First-principles data

Calculations on CrFe$_2$Li$_3$O$_6$(100) surface in C2/m, monoclinic with r²SCAN yield an adsorption energy E$_{ads}$ of H$_2$O on a surface metal or metalloid cation of -0.47 eV, an adsorption energy E$_{ads}$ of CO on a surface metal or metalloid cation of -0.22 eV and a cation-site adsorption energy of CO relative to that of H$_2$O of 0.25 eV.
Calculations on Al$_6$Ga$_2$Co in P$\bar{6}$2m, hexagonal with r²SCAN yield a shear modulus of 44 GPa and an E of 113 GPa.